Simulation summary

β-BaZn2As2 (space group I4/mmm), (103) surface, Zn termination above As | r2SCAN meta-GGA | direction-averaged surface stress (tensile positive) 0.8 N/m
Lu2GeO5 (space group P21/c), neutral vacancy on the O sublattice, site 4e at 0.4 0.68 0.49, O-rich | r2SCAN meta-GGA | formation enthalpy 3.94 eV
Cu2NiMn3O8 (space group R-3m), (10-11) surface, half a layer of Mn termination above Cu, from the bulk band edges | r2SCAN meta-GGA | CBM depth below vacuum 3.66 eV
octalithium plumbate (space group R-3), vacancy on the O sublattice, in the growth that favours it most | r2SCAN with HSE06 band edges (remark: further charges may be stable) | formation energy in the +2 charge state with the Fermi level at the valence band maximum -1.88 eV | formation energy in the +1 charge state with the Fermi level at the valence band maximum 0.14 eV | formation energy in the 0 charge state with the Fermi level at the valence band maximum 2.35 eV
full-Heusler Co2FeGe, Ba as a dilute alloying solute | r2SCAN meta-GGA (remark: it replaces Fe) | enthalpy of solution at saturation 6.60 eV | ΔV 20.0 Å³ per solute atom
MgAlON (space group Pca21), (010) surface, MgO termination above AlN, from the bulk band edges | r2SCAN meta-GGA | CBM depth below vacuum 0.70 eV
BaSnSi3O9 (space group P-6c2), Cr on Sn's site | HSE06 hybrid DFT | trap level Et − Ev (+/0) 0.46 eV | trap depth Ec − Et (+/0) 5.34 eV | trap level Et − Ev (0/-) 2.14 eV | trap depth Ec − Et (0/-) 3.65 eV
tellurium(IV) oxide (space group Fdd2), neutral vacancy on the Te sublattice, Te-rich | r2SCAN meta-GGA | formation energy without structural relaxation 9.69 eV | change in total magnetic moment 2 Bohr magnetons
Cu2ZnGeTe3.75S0.25 (space group I-4), random alloy | r2SCAN+rVV10 | mixing enthalpy ΔH_mix 9.3 meV per atom | interaction parameter Ω 0.316 eV per shared site | volumetric mass density 5.96 g cm⁻³ | deviation from Vegard's law, (V − V_Vegard)/V_Vegard 0.0 %
MgSiAsP (space group Cc), vacancy on the As sublattice | HSE06 hybrid DFT | trap level Et − Ev (3+/2+) 0.24 eV | trap depth Ec − Et (3+/2+) 1.62 eV | trap level Et − Ev (2+/+) 0.30 eV | trap depth Ec − Et (2+/+) 1.57 eV | trap level Et − Ev (+/0) 0.89 eV | trap depth Ec − Et (+/0) 0.98 eV
β-trisilicon tetranitride (space group P63/m), Mg-O pair (Mg_Si–O_i) | HSE06 hybrid DFT (remark: the host may rearrange around Mg_Si–O_i(-4); Mg_Si–O_i(-4) may not be converged; Mg_Si–O_i can rearrange into a lower defect) | metastable trap level Et − Ev (3-/4-) 3.07 eV | metastable trap depth Ec − Et (3-/4-) 2.71 eV
α-quartz SiO2 (space group P3221), F on O's site next to Hf on Si's site | PBE0 | association energy (F_O^{+} + Hf_Si^{0} ⇌ (F_O-Hf_Si)^{+}, energy released on pairing) 0.95 eV | association energy (F_O^{-} + Hf_Si^{0} ⇌ (F_O-Hf_Si)^{-}, energy released on pairing) 0.97 eV